DFT results

Zr4TiN5 (space group C2/m, No. 12) | rVV10 | density of states within about 0.2 eV of the Fermi level: 0.389 states/eV per atom